Calculated properties

According to rev-vdW-DF2//r²SCAN+rVV10, the ligand transfer O* + BBr3 → O-BBr2* + Br*, which hands Br to a top Mg atom (originally bonded to 5 O) on bare MgO(100) (1.41 nm² cell) (remark: not checked against measurements) has a pre-reaction adsorption energy, negative for a bound state of -2.07 eV.

According to r²SCAN+rVV10 with HSE06 band edges, a substitutional Na impurity at the Al site (Na<sub>Al</sub>) in ordered Ga<sub>0.5</sub>Al<sub>0.5</sub>Sb in P-4m2 (an ordered alloy) (remark: spin-orbit coupling matters here, and is left out; may be too deep; only probably shallow) has an acceptor ionization energy (0/−) of 0.08 eV and a (0/−) charge transition level below the CBM of 1.01 eV.

At the r²SCAN on HSE06 geometries level, a substitutional Mn impurity at the Si site (Mn<sub>Si</sub>) in 3C-carborundum (3C polytype, charge +1, spin 1, about Td symmetry, nucleus: Si with 4 C at 1.88 to 1.89 Å, 5.35 Å from the atom with the most spin, mean of 12 alike) (remark: may be spin-contaminated; the isotropic part lacks core polarization) shows a ²⁹Si isotropic hyperfine coupling constant of -0.37 MHz and an axial spin-dipolar term b of the ²⁹Si A-tensor (A∥ = a<sub>iso</sub> + 2b) of -0.12 MHz.

At the r²SCAN molecular dynamics level, the recoil ejection of SiBr from the surface of Si(100)-(2×1), with one H on each dimer atom, then modified (H replaced by Br: 3.4 per nm²) (kick along the outward normal to the group SiBr as a whole, which has 3 Si-Si bonds to the surface and whose Si lies 2.07 Å below the highest atom, 1.18 nm² cell at 0 K, one trajectory after a recoil of 19.03 eV) shows a SiBr restoring force (t = 9.03 fs) of 3.37 eV/Å, a SiBr restoring force (t = 18.41 fs) of 4.55 eV/Å, a SiBr restoring force (t = 28.05 fs) of 3.92 eV/Å, a SiBr restoring force (t = 38.02 fs) of 2.67 eV/Å, a SiBr restoring force (t = 50.13 fs) of 1.66 eV/Å and a SiBr restoring force (t = 60.99 fs) of 1.70 eV/Å.

According to HSE06 on r²SCAN geometries, tin interstitial in amorphous TiO<sub>2</sub> (mean over cells' lowest sites) (remark: not checked against measurements; a learned potential made the glass; a charge between them is left out, as it didn't stay on the guest) has a (4+/2+) charge transition level above the VBM of 3.01 eV.

At the binary-encounter-Bethe (BEB) theory on G0W0 levels//ωB97X-D3(BJ) level, gaseous SiO2 (name: silicon dioxide) (remark: not checked against measurements) shows a total EI cross section (200 eV) of 4.80 Å², a total EI cross section (500 eV) of 2.95 Å² and a total EI cross section (1000 eV) of 1.82 Å².

At the r²SCAN level, a substitutional Cd impurity at the Pt site (Cd<sub>Pt</sub>) in platinum dialuminide (PtAl<sub>2</sub>) in Fm-3m shows a net Bader charge of cadmium of -2.03 e, a Cd site moment, m(Cd) of 0 μB, a relaxation volume ΔV<sub>rel</sub> of 9.1 Å3 and a d<sub>min</sub>(Cd-Al) of 2.71 Å.

According to r²SCAN+rVV10, the band of the bend of GeH bonded to three Ge (4 modes per cell) at the reacting site after the step SiH2Cl2(g) → SiHCl2* + H* (at two bonded surface atoms (bare Ge and bare Ge)) on otherwise H-passivated (110) surface of Ge (1.4 nm² cell) (remark: not checked against measurements; the product may have lower forms) has an infrared intensity per cell for polarization perpendicular to the surface of 2.2 km/mol.

According to r²SCAN, an O atom (bonded to 3 Zn; 2.77 Å from the defect) at an O vacancy holding one H (charge -1; as H on metal; the missing O was bonded to 4 Zn; nearest metals Zn at 1.6 Å, Zn at 1.8 Å, Zn at 1.8 Å, Zn at 2.3 Å and Zn at 3.1 Å) in amorphous mixed oxide of indium, gallium and zinc in the atomic proportions 1:3:6 (remark: not checked against measurements; a learned potential made the glass; metals trap two of the electrons, and in HSE06 such forms are almost never as stable as charge +1; without the cell's charged background, about 0.2 eV higher per unit of positive charge; with the core hole its sign may differ) has an O 1s binding energy shift without final-state effects, relative to the O average in the defect-free film of -0.66 eV and an initial-state O 1s core-level shift (CLS) from the same atom's binding energy in the pristine structure of -0.19 eV.

At the ωB97M-V/C-PCM//B3LYP-D4 level, the aqueous reaction HOCl + H16Si10 (SMILES [SiH2]1[SiH]2[SiH2][SiH]3[SiH2][SiH]1[SiH2][SiH]([SiH2]2)[SiH2]3) → HCl + H16OSi10 (SMILES O[SiH]1[SiH]2[SiH2][SiH]3[SiH2][SiH]([SiH2]2)[SiH2][SiH]1[SiH2]3) (undissociated molecules at 1 mol/L in pure water, no explicit solvent) (remark: checked against only a few measurements) shows a G(products) − G(reactants) at 25 °C of -317.1 kJ/mol.

According to RPBE//r²SCAN+rVV10, the reaction Ga* + NH3(g) → Ga(NH3)* at the added Ga atom (originally bonded to 6 F) on GaF<sub>3</sub>(01-12) surface with one added formula unit of GaF<sub>3</sub> (2.01 nm² cell) (remark: not checked against measurements) has a ligand-uptake reaction energy of -1.59 eV.

According to r²SCAN, a Ga atom (with a share of the trapped electrons; neighbours O at 1.84, 1.88 and 1.95 Å; nearest metal Ga at 2.42 Å; 2.97 Å from the defect) at interstitial H (charge -1; as a hydroxyl; nearest metals Ga at 2.4 Å, Ga at 2.5 Å, Ga at 2.8 Å, Ga at 3.0 Å and Ga at 3.0 Å) in non-crystalline Ga<sub>2</sub>O<sub>3</sub> (remark: a learned potential made the glass; metals trap two of the electrons; includes a lasting rearrangement of the glass) has a number of s electrons gained within the atom's sphere on introducing the defect of 0.09.

At the LAK on r²SCAN+rVV10 geometries level, 2H-WSe2 (P63/mmc) with Os on 4.17% of the W sites (6.7×10²⁰ cm⁻³) (bulk layered crystal, periodic array of neutral dopants, at the undoped r2SCAN+rVV10 lattice, site symmetry mm2, no spin-orbit coupling) (remark: not checked against measurements) shows a doped-to-undoped conduction band velocity ratio at the filling level for one electron per dopant, corrected for supercell band folding of 1.02, an unfolded conduction-band spectral weight at the Fermi level expected for one electron per dopant of 72 %, an Os character of the CB (at E<sub>F</sub> for 1 e⁻ per dopant) of 7.0 % and a projected weight of the undoped conduction band on the atom to be replaced, at the level one electron per dopant would reach of 3.2 %.

At the RPBE on rescaled r²SCAN geometries level, interstitial S in Mo3Si in Pm-3n (most stable site, S taken from H2S with release of H2) (remark: not checked against measurements) shows a dissolution energy neglecting zero-point vibrations of 5.71 eV and a dissolution energy with r2SCAN zero-point correction of 5.66 eV.

At the rev-vdW-DF2//r²SCAN+rVV10 level, the ligand transfer F* + Al(CH3)3 → CH3* + AlF(CH3)2, which hands CH3 to a top Sc atom (originally bonded to 5 F) on fivefold site of ScF<sub>3</sub>(100) (1.62 nm² cell) (remark: not checked against measurements) shows a pre-reaction adsorption energy, negative for a bound state of -1.51 eV and a reaction energy at infinite separation of both reactants and products of 0.69 eV.

According to RPBE on r²SCAN+rVV10 geometries, a shorted capacitor of polar (Pca21) HfO2 (001) between Mo(110) electrodes (8 cation planes thick, bcc Mo strained to fit the film, abrupt single-domain model, polarization counted from cubic fluorite, with 1 O added for each outermost cation at its top interface, at the top electrode) (remark: the same calculation in r2SCAN+rVV10 missed its lab check; includes any change in the interface's bonding) has an electron barrier with polarization pointing away from the electrode minus that with it pointing toward the electrode of 0.36 eV.

According to r²SCAN+rVV10, the reaction CoCp2 → Co(C5H5)* + C5H5* (dissociative adsorption) on bare W(110) facet (1.13 nm² cell) has a zero-point vibrational contribution to the energy of reaction, with the separated reactants as the zero of energy and the product as the final state of -0.08 eV.

At the DD-r²SCAN level, the Be-vacancy pair (Be<sub>Ga</sub>–V<sub>Ga</sub>) in gallium mononitride (GaN) (net spin 2 μB at charge 0 and 3 μB at charge -1) (remark: the same atoms are lower as another defect; may be a broken-symmetry spin state; the spin is unsure; such values missed their lab check) shows a vertical emission energy for radiative electron capture at charge state 0 of 1.84 eV, a vertical photoionisation energy for electron release from charge state -1 of 2.95 eV, a vertical transition energy for radiative hole capture, initial charge state -1 of 0.74 eV and an E<sub>opt</sub> (vertical), hole photoionization to the valence band from charge 0 of 1.85 eV.

At the r²SCAN+rVV10//rev-vdW-DF2 level, MoOF<sub>4</sub> on Mo(110) with 10.7 preadsorbed CO per nm² (1.12 nm² cell) (remark: the same calculation in rev-vdW-DF2 missed its lab check on clean surfaces; a ligand has nearly left the adsorbed molecule) shows an adsorption energy (negative values indicate binding) of -1.41 eV.

At the HSE06 on r²SCAN geometries level, an O atom (of a hydroxyl; neighbours In at 2.10 Å (which has 6 O), In at 2.26 Å (6 O), In at 2.32 Å (5 O); H at 0.975 Å; 0.98 Å from the defect) at two interstitial H from a split H2 (charge 0; as one H on metal and a hydroxyl; the metals nearest to either H are In at 1.9 Å, In at 2.0 Å, In at 2.5 Å, In at 2.6 Å and In at 2.7 Å) in amorphous mixed oxide of indium, gallium and zinc in the atomic proportions 10:1:1 (remark: such values missed their lab check; a learned potential made the glass) shows a ¹⁷O C_Q of -5.43 MHz and a quadrupolar asymmetry parameter η<sub>Q</sub> of 0.10.

According to HSE06, interstitial-type O defect near the interface of a monoclinic HfO<sub>2</sub>(001) layer on non-crystalline SiO<sub>2</sub> (0.3 Å into the monoclinic HfO2 from interface 2, bonded to 2 Si at charge +2, bonded to 2 Si at charge -2) (remark: one site in one model; shallow levels aren't counted; the defect moves or rebonds away from this site; its depth differs with its charge) has a stable charge state (E<sub>F</sub> at VBM of monoclinic HfO<sub>2</sub>) of 2 e and a q<sub>stable</sub> (E<sub>F</sub> at CBM of m-HfO<sub>2</sub>) of -2 e.

According to r²SCAN+rVV10, 4-atom Zn cluster supported on α-cristobalite SiO<sub>2</sub>(101) with a single-silanol density of 4.9 nm⁻² (lowest form found, unreacted with the surface) (remark: this method missed its lab check) has a binding energy per atom relative to isolated adatoms (positive = bound) of 0.34 eV, an adatom detachment energy (one atom, final state an isolated adatom) of 0.87 eV, a formation energy per atom relative to the bulk metal of 1.19 eV, a per-atom atomization energy of the supported cluster, to free atoms and the bare surface of 0.50 eV and a fragmentation energy, N → 2 + 2 atoms, both fragments adsorbed of 1.07 eV.

According to r²SCAN on HSE06 geometries, O on N's site next to Ti on Al's site in wurtzite AlN in P63mc (charge 0, spin 1, about Cs symmetry, nucleus: Al with 4 N at 1.84 to 1.91 Å, 3.15 Å from the atom with the most spin, mean of 2 alike) (remark: the sign means little, as η is near 1) has a ²⁷Al C<sub>Q</sub> of -3.26 MHz.

According to optB88-vdW on rev-vdW-DF2 geometries, an ordered monolayer of the thiol C11H24S (R-SH → RS* + H*, R = undecyl, H* on a surface anion) on clean rutile TiO<sub>2</sub>(110) (2.61 molecules per nm², 1 per cell) (remark: this kind of calculation missed its lab check; sensitive to the slab's thickness; such changes were mostly too negative) has a Φ<sub>coated</sub> − Φ<sub>uncoated</sub> (step in E<sub>vac</sub> at zero band bending) of -0.68 eV.